First-principles data

PtPdAl in Pnma, zinc atom occupying an aluminum lattice site, 1 of 8 replaced / r2SCAN+SOC (remark: doubtful: it includes the strain energy of another functional's geometry) / substitution energy E<sub>sub</sub>: 1.1 eV
LaRuSn in C2/m, (001) surface, 14.9 Å film / BLYP (remark: doubtful: it includes the strain energy of another functional's geometry) / surface energy: 0.6 J/m2
Pt<sub>8</sub>Ag in P-31m, (10-10)-oriented surface, 8.3 Å thick / r2SCAN / surface energy: 2.2 J/m2
MgSbSe<sub>2</sub>I in C2/m, (100)-oriented surface, 19.8 Å thick / HSEsol / EA: 4.4 eV
K5F4Cl in R-3m, neutral F vacancy (site 1 of 2), 40-atom cell, from the pure elements / r2SCAN+rVV10 / formation enthalpy: 6.6 eV
Mg<sub>2</sub>RhAu in P4/mmm, (110)-oriented surface, 11.4 Å thick / MS-B86bl / work function φ: 4.3 eV
Ag8SeTe3 in P1, Br substituting for Te (site 1 of 3), 1 in 6 / MGGAC / calculated max. energy gap near E<sub>F</sub>: 0.203 eV / calculated HOMO-LUMO gap: 0.000 eV
Rb<sub>2</sub>PdCl<sub>3</sub>I in Amm2, (110)-oriented surface, 8.2 Å thick / r2SCAN+rVV10 / surface energy: 0.3 J/m2
W<sub>3</sub>AlO<sub>8</sub> in P-1, sulfur atom occupying an oxygen lattice site (site 2 of 8), 1 of 32 replaced / r2SCAN / near-Fermi-level density of states (DOS, window half-width ≈ 0.4 eV): 0.289 states/eV per atom
LiMgInO3 in Imm2, (010) surface, 10.7 Å film / HSE06 / surface energy: 0.9 J/m2
B11 TiAu, platinum atom occupying a gold lattice site, 1 of 16 replaced / OFR2 / near-Fermi-level density of states (DOS, window half-width ≈ 0.4 eV): 0.600 states/eV per atom
PdSe<sub>6</sub>Br<sub>2</sub> in P-1 / r2SCAN+D3(BJ) / calculated max. energy gap near E<sub>F</sub>: 0.968 eV / calculated HOMO-LUMO gap: 0.968 eV
Y<sub>3</sub>GaN in Pm-3m, neutral gallium monovacancy, 40-atom supercell / optB88-vdW / near-Fermi-level density of states (DOS, window half-width ≈ 0.4 eV): 0.587 states/eV per atom
D019 MoCo<sub>3</sub>, cadmium atom occupying a molybdenum lattice site, 1 of 6 replaced / r2SCAN / substitution energy E<sub>sub</sub>: 2.0 eV
PtAu<sub>5</sub>Cu<sub>6</sub> in Immm / r2SCAN / unit-cell parameter a: 3.974 Å / lattice parameter b: 7.236 Å / c: 11.94 Å / density ρ: 15.10 g/cm³ / ⟨d<sub>NN</sub>⟩: 2.669 Å / shortest interatomic distance d<sub>min</sub>: 2.657 Å
PtAg<sub>15</sub> in P-6m2 / r2SCAN / unit-cell parameter a: 5.786 Å / c: 9.473 Å